Simulation summary

compound & symmetry & system & theory & calculated band gap Eg [eV] & measured \\
\hline
sodium gold oxide NaAuO & Cmme & - & HSE06 & 3.1 & - \\
niobium oxide Nb2O5 & Pmmn & -1% uniaxial strain along [001] & HSE06@PBE & 4.0 & unstrained Nb2O5 (amorphous): band gap 3.4 eV \\
ZnSO4 & F-43m & - & HSE03 & 6.2 & - \\
barium lead tin oxide Ba2PbSnO6 & C2/m & - & HSE06@PBE & 0.9 & - \\
3C-SiC & - & - & PBE0@PBE & 2.9 & band gap 2.42 eV (zincblende, 300 K, indirect) \\
cubic CaSnO3 & - & - & GW (G₀W₀@PBE) & 4.0 & CaSnO3 (perovskite, Pnma): optical gap 4.44 eV \\
GeSiO4 & Cmmm & - & r2SCAN & 3.8 & - \\
V2GeO & Cmmm & - & PBE+U & 0.0 & - \\